DFT results

Formula & Space group & System & measured & Method & Remark & Surface formation energy [J/m2] \\
\hline
Al2Cu & C2/m & (001) surface, 18.0 Å film & - & r²SCAN+rVV10 & doubtful: it includes the strain energy of another functional's geometry & 0.99 \\
rhombohedral Bi & R-3m & (10-11) surface, 11.3 Å film & Bi (phase not stated): mean surface energy 0.501 J/m² (509 to 518 K) & GGA-PBE & - & 0.27 \\
Ga2AlAs3(100) surface & #44 & 10.2 Å slab & - & PBEsol+D3(BJ) & doubtful: it includes the strain energy of another functional's geometry & 0.98 \\
tantalum pentoxide(010) surface & #65 & 13.1 Å slab & - & PET-OMat-S (machine-learned potential) & - & 0.63 \\
CSi2(010) surface & #12 & 8.1 Å slab & - & PET-OMAD-S (machine-learned potential) & - & 1.49 \\
Ga2Ge2O7 & C2/c & (001) surface, 13.9 Å film & - & PW91 & doubtful: it includes the strain energy of another functional's geometry & 0.97 \\
CoCuSi2(100) surface & #31 & 10.2 Å slab & - & GGA-PBEsol & - & 1.98 \\
Al5As2Sb3(100) surface & #119 & 6.3 Å slab & - & GGA-PBEsol & - & 0.71 \\
germanium(10-10) surface & #194 & 10.3 Å slab & Ge (Fd-3m): surface energy 1.06 J/m² ({111} implied) & vdW-DF2 & doubtful: it includes the strain energy of another functional's geometry & 0.02 \\
B1 cesium iodide(110) surface & - & 13.9 Å slab & - & GGA-PBEsol & - & 0.15 \\
CdSe & P63/mmc & (11-20) surface, 10.2 Å film & - & GGA-PBE & - & 0.21 \\
NiAgCu4 & Cm & (010) surface, 5.5 Å film & - & RPBE & - & 1.43 \\
Hf2ReZn(110) surface & #225 & 9.2 Å slab & - & PET-OMAD-S (machine-learned potential) & - & 1.96 \\
GeSiN2O(010) surface & #9 & 8.5 Å slab & - & LDA & doubtful: it includes the strain energy of another functional's geometry & 2.13 \\
LaYO3 & P-3m1 & (11-20) surface, 7.6 Å film & - & GGA-PBEsol & - & 1.18 \\
InCl & Cmcm & (001) surface, 11.2 Å film & - & rSCAN & doubtful: it includes the strain energy of another functional's geometry & 0.14 \\
Al2PAs(11-20) surface & #160 & 11.8 Å slab & - & GGA-PBEsol & - & 0.88 \\
rocksalt silver chloride(001) surface & #225 & 8.4 Å slab & - & PBE+D3 & doubtful: it includes the strain energy of another functional's geometry & 0.37 \\
rocksalt rubidium hydride(110) surface & - & 16.8 Å slab & - & GGA-PBEsol & - & 0.27 \\
OsSnS & Pmn21 & (100) surface, 7.6 Å film & - & GGA-PBE & doubtful: it includes the strain energy of another functional's geometry & 1.28 \\
NbMoCN & P63mc & (11-20) surface, 7.3 Å film & - & PET-MAD-S 1.6 (machine-learned potential) & - & 2.91 \\
BaCd2P2 & P-3m1 & (11-20) surface, 4.5 Å film & - & GGA-PBE & - & 0.53 \\
Sc2GaN3(10-10) surface & #164 & 10.9 Å slab & - & PET-OMAD-S (machine-learned potential) & - & 2.81 \\
MoCoSi(100) surface & #62 & 12.1 Å slab & - & revPBE & doubtful: it includes the strain energy of another functional's geometry & 2.93 \\